First-principles data

YAg5 (F-43m), neutral Ag-on-Y antisite, 24-atom supercell, Ag-rich conditions
functional: DFT-HSE06
remark: doubtful: it includes the strain energy of another functional's geometry
energy of formation: 0.96 eV